We ran r2SCAN molecular dynamics on the recoil ejection of SiCl from the surface of Cl-passivated 2×1 Si(100) surface with each dimer atom capped by a single Cl (kick along the outward normal to the group SiCl as a whole, which has 3 Si-Si bonds to the surface and whose Si lies 1.94 Å below the highest atom, 1.18 nm² cell at 0 K, one trajectory after a recoil of 9.525 eV) and found that its F<sub>restoring</sub> on SiCl at t = 120.16 fs is 0.68 eV/Å and its F<sub>restoring</sub> on SiCl at t = 153.35 fs is 0.34 eV/Å.
When the recoil ejection of SiCl from the surface of Si0.5Ge0.5(100)-(2×1), with one Cl on each dimer atom (kick along the outward normal to the group SiCl as a whole, which has 3 Si-Ge bonds to the surface and whose Si lies 2.03 Å below the highest atom, 1.22 nm² cell at 0 K, one trajectory after a recoil of 7.69 eV) is calculated with r2SCAN molecular dynamics, the F<sub>restoring</sub> on SiCl at t = 12.38 fs is 3.45 eV/Å, the F<sub>restoring</sub> on SiCl at t = 24.25 fs is 4.25 eV/Å, the F<sub>restoring</sub> on SiCl at t = 37.85 fs is 2.28 eV/Å, the F<sub>restoring</sub> on SiCl at t = 54.86 fs is 0.99 eV/Å, the F<sub>restoring</sub> on SiCl at t = 74.87 fs is 0.76 eV/Å and the F<sub>restoring</sub> on SiCl at t = 98.87 fs is 0.66 eV/Å.